{"compound": "H-passivated Si(100)-(2×1), each dimer atom bonded to one H", "system": "reaction Si-H* + SiH(NMe2)3 → Si-SiH(NMe2)2* + HNMe2 (ligand exchange on a hydrogen-ended surface), 1.18 nm² cell", "method": "HSE06-D3(BJ)//r2SCAN+rVV10", "remark": "not checked against measurements", "E_ads before reaction (negative = bound) [eV]": -0.66, "reaction energy after desorption of the gaseous product, relative to the separated reactants [eV]": -0.12, "reaction energy excluding product desorption (separated reactants to adsorbed products) [eV]": -0.47, "desorption energy of the gaseous product [eV]": 0.34}